DFT results

Ca₅SiO₄(PO₄)₂ (P2₁2₁2₁) | r2SCAN | electron effective mass me* along the b direction: 0.57 m₀ | conduction-band effective mass along a: 0.57 m₀ | electron m* (∥ c): 0.62 m₀
Ca2Zn3Ga4Si (P-4m2) | r2SCAN | average Bader charge of Ca: 1.39 e | average Bader charge of Zn: -0.30 e | average Bader charge of Ga: -0.35 e | average Bader charge of Si: -0.48 e